Computed values

Crystal  Space group  Functional  Resistivity times mean free path along worst axis [×10⁻¹⁶ Ω m²]
Mg₄ZnGa₂  Cmcm, No. 63  DFT (r2SCAN)  16.1